DFT results

Task: estimate the HSE06 result for ZrIrCoAl (space group F-43m) (remark: without LO-TO splitting).
Answer: highest Γ-point phonon frequency 280 cm⁻¹

Q: What does r2SCAN give for Y2ScInN4 (space group Cmmm) (at 2.5 GPa)?
A: The atomic volume is 13 Å^3/atom.

Q: What does PET-OMat-S (machine-learned potential) give for In<sub>5</sub>N<sub>2</sub>AsSb<sub>2</sub> (space group R3m)?
A: The atomic volume is 26 Å^3/atom.

Task: estimate the PET-MAD-S 1.6 (machine-learned potential) result for Ti<sub>4</sub>AuSiC<sub>2</sub> (space group P-6m2).
Answer: wavenumber of the lowest-lying optical phonon at the Brillouin zone centre (negative if imaginary) 84.36 cm⁻¹

Q: What does LDA give for SrCoSi (space group P4/nmm)?
A: The atomic volume is 21 Å^3/atom.

Q: What does r2SCAN+rVV10 give for InAs (space group P4/nmm) (remark: doubtful)?
A: The D(E) averaged from about 0.2 eV below to about 0.2 eV above E<sub>F</sub> is 0.251 states/eV per atom and the ⟨v<sub>F</sub>⟩ is 3.993 10⁵ m/s.

Q: What does PBEsol give for Ca<sub>2</sub>CdSe<sub>2</sub>F<sub>2</sub> (space group P-4m2) (remark: without LO-TO splitting)?
A: The highest Γ-point phonon frequency is 327 cm⁻¹.

Q: What does AM05 give for Nb<sub>2</sub>MoNi (space group P4/mmm)?
A: The calculated band gap is 0.0 eV.

Q: What does HISS give for Rb<sub>2</sub>NaCaF<sub>6</sub> (space group Fm-3m) (P = 9 GPa)?
A: The atomic volume is 15 Å^3/atom.

Task: estimate the r2SCAN+SOC result for SrAlN (space group P4/nmm).
Answer: D(E) averaged from about 0.2 eV below to about 0.2 eV above E<sub>F</sub> 0.174 states/eV per atom

Q: What does HSE06 give for Sr<sub>3</sub>MgN (space group Pm-3m)?
A: The Poisson's ratio ν<sub>H</sub> in the Hill approximation is 0.240, the aggregate compressional wave velocity V<sub>P</sub> is 4.410 km/s, the polycrystalline shear wave velocity is 2.580 km/s and the Debye characteristic temperature from elastic data is 271.7 K.

Task: estimate the HSE06 result for KNaTiF<sub>6</sub> (space group P312).
Answer: formation energy from the elements -3.4 eV atom⁻¹

Task: estimate the PBEsol result for ScHfAu<sub>4</sub> (space group P4/mmm).
Answer: compression modulus 159 GPa

Task: estimate the PBEsol result for MgScZnPt (space group P4mm).
Answer: formation energy from the elements -0.7 eV atom⁻¹

Task: estimate the PET-OMAD-S (machine-learned potential) result for SrPbBr<sub>4</sub> (space group P4/mmm).
Answer: atomic volume 32 Å^3/atom

Task: estimate the LDA result for anti-CdI2-type Ti<sub>2</sub>O.
Answer: wavenumber of the lowest-lying optical phonon at the Brillouin zone centre (negative if imaginary) 164.6 cm⁻¹